DFT results

| compound | space group | method | result |
|---|---|---|---|
| Pt3Na2O8 | C2/m | r2SCAN | magnetisation 0.14 T |
| TiLiRb2Sb2 | Ibam | r2SCAN+rVV10 | electron mass (along c) 0.49 m_e; electron mass (along b) 32 m_e |